First-principles data

When a surface Hf atom (bonded to 6 O, and to 2 F of the adsorbate; 1.3 Å below the adsorbate-free surface's top heavy atom) beside the adsorbed product of the step MoF6 → MoF5* + F* on bare, unpassivated (-111) surface of the monoclinic polymorph of HfO2 (θ = 0.76 nm⁻²) is calculated with r²SCAN+rVV10 (remark: the product may have lower forms), the minimum bond distance r_min(Hf–O) is 2.10 Å, the Hf-O bond length (max) is 2.23 Å, the min. Hf-F bond length (F in adsorbate) is 2.08 Å and the longest surface–adsorbate Hf–F bond is 2.61 Å.